Task: estimate the DFT (LDA) result for a parallel bilayer of MoSe2 in AbA BcB stacking (sites lettered from the bottom, anions in capitals, doped by two symmetric gates, carriers at 300 K, atoms held fixed) (remark: not checked against measurements; rough if the carriers fill a light pocket).
Answer: Fermi level position with respect to the VBM for 3×10¹³ holes/cm² -47 meV, Fermi level position with respect to the VBM for 1×10¹³ holes/cm² 4 meV, Fermi level position with respect to the VBM for 0.3×10¹³ holes/cm² 41 meV, Fermi energy measured from the conduction band edge at a sheet electron density of 0.3×10¹³ cm⁻² -68 meV, Fermi energy measured from the conduction band edge at a sheet electron density of 1×10¹³ cm⁻² -35 meV and Fermi energy measured from the conduction band edge at a sheet electron density of 3×10¹³ cm⁻² 0 meV

Task: estimate the r²SCAN+rVV10 result for a parallel vdW bilayer with the lower MoS2 layer on AbA sites and the upper WS2 layer on CaC sites (sites lettered from the bottom, anions in capitals, strained to a common lattice, doped by two symmetric gates, carriers at 300 K, atoms held fixed) (remark: not checked against measurements; rough if the carriers fill a light pocket).
Answer: Fermi level position with respect to the VBM for 3×10¹³ holes/cm² -72 meV, Fermi level position with respect to the VBM for 1×10¹³ holes/cm² -11 meV, Fermi level position with respect to the VBM for 0.3×10¹³ holes/cm² 30 meV, Fermi energy measured from the conduction band edge at a sheet electron density of 0.3×10¹³ cm⁻² -26 meV, Fermi energy measured from the conduction band edge at a sheet electron density of 1×10¹³ cm⁻² 15 meV and Fermi energy measured from the conduction band edge at a sheet electron density of 3×10¹³ cm⁻² 58 meV

Task: estimate the r²SCAN+rVV10 result for untwisted double-layer MoS2 with staggered AbA BcB stacking order (sites lettered from the bottom, anions in capitals, doped by two symmetric gates, carriers at 300 K, atoms held fixed) (remark: not checked against measurements; rough if the carriers fill a light pocket).
Answer: Fermi level position with respect to the VBM for 3×10¹³ holes/cm² -67 meV, Fermi level position with respect to the VBM for 1×10¹³ holes/cm² -8 meV, Fermi level position with respect to the VBM for 0.3×10¹³ holes/cm² 32 meV, Fermi energy measured from the conduction band edge at a sheet electron density of 0.3×10¹³ cm⁻² -35 meV, Fermi energy measured from the conduction band edge at a sheet electron density of 1×10¹³ cm⁻² -2 meV and Fermi energy measured from the conduction band edge at a sheet electron density of 3×10¹³ cm⁻² 34 meV

Q: What does DFT (LDA) give for untwisted double-layer WSe2 with staggered AbA BcB stacking order (sites lettered from the bottom, anions in capitals, doped by two symmetric gates, carriers at 300 K, atoms held fixed) (remark: not checked against measurements; rough if the carriers fill a light pocket)?
A: The Fermi level position with respect to the VBM for 3×10¹³ holes/cm² is -53 meV, the Fermi level position with respect to the VBM for 1×10¹³ holes/cm² is -1 meV, the Fermi level position with respect to the VBM for 0.3×10¹³ holes/cm² is 38 meV, the Fermi energy measured from the conduction band edge at a sheet electron density of 0.3×10¹³ cm⁻² is -66 meV, the Fermi energy measured from the conduction band edge at a sheet electron density of 1×10¹³ cm⁻² is -32 meV and the Fermi energy measured from the conduction band edge at a sheet electron density of 3×10¹³ cm⁻² is 4 meV.

Task: estimate the rev-vdW-DF2 result for a 3-layer stack of BN in Ab Ca Ab stacking (sites lettered from the bottom, anions in capitals, doped by two symmetric gates, carriers at 300 K, atoms held fixed) (remark: not checked against measurements; rough if the carriers fill a light pocket).
Answer: Fermi level position with respect to the VBM for 3×10¹³ holes/cm² 12 meV, Fermi level position with respect to the VBM for 1×10¹³ holes/cm² 48 meV and Fermi level position with respect to the VBM for 0.3×10¹³ holes/cm² 78 meV

Q: What does rev-vdW-DF2 give for an antiparallel SnS2 homobilayer with the stacking sequence AbC AcB (sites lettered from the bottom, anions in capitals, doped by two symmetric gates, carriers at 300 K, atoms held fixed) (remark: not checked against measurements; rough if the carriers fill a light pocket)?
A: The Fermi level position with respect to the VBM for 3×10¹³ holes/cm² is 20 meV, the Fermi level position with respect to the VBM for 1×10¹³ holes/cm² is 50 meV, the Fermi level position with respect to the VBM for 0.3×10¹³ holes/cm² is 82 meV, the Fermi energy measured from the conduction band edge at a sheet electron density of 0.3×10¹³ cm⁻² is -39 meV, the Fermi energy measured from the conduction band edge at a sheet electron density of 1×10¹³ cm⁻² is 0 meV and the Fermi energy measured from the conduction band edge at a sheet electron density of 3×10¹³ cm⁻² is 53 meV.

Task: estimate the rev-vdW-DF2 with spin-orbit coupling result for R-stacked bilayer H-MoTe2 in the AbA BcB configuration (sites lettered from the bottom, anions in capitals, doped by two symmetric gates, carriers at 300 K, atoms held fixed) (remark: not checked against measurements; rough if the carriers fill a light pocket).
Answer: Fermi level position with respect to the VBM for 3×10¹³ holes/cm² -39 meV, Fermi level position with respect to the VBM for 1×10¹³ holes/cm² -5 meV, Fermi level position with respect to the VBM for 0.3×10¹³ holes/cm² 28 meV, Fermi energy measured from the conduction band edge at a sheet electron density of 0.3×10¹³ cm⁻² -73 meV, Fermi energy measured from the conduction band edge at a sheet electron density of 1×10¹³ cm⁻² -39 meV and Fermi energy measured from the conduction band edge at a sheet electron density of 3×10¹³ cm⁻² -5 meV

Q: What does rev-vdW-DF2 give for an antiparallel PtS2 homobilayer with the stacking sequence AbC AcB (sites lettered from the bottom, anions in capitals, doped by two symmetric gates, carriers at 300 K, atoms held fixed) (remark: not checked against measurements; rough if the carriers fill a light pocket)?
A: The Fermi level position with respect to the VBM for 3×10¹³ holes/cm² is 23 meV, the Fermi level position with respect to the VBM for 1×10¹³ holes/cm² is 56 meV, the Fermi level position with respect to the VBM for 0.3×10¹³ holes/cm² is 88 meV, the Fermi energy measured from the conduction band edge at a sheet electron density of 0.3×10¹³ cm⁻² is -60 meV, the Fermi energy measured from the conduction band edge at a sheet electron density of 1×10¹³ cm⁻² is -25 meV and the Fermi energy measured from the conduction band edge at a sheet electron density of 3×10¹³ cm⁻² is 14 meV.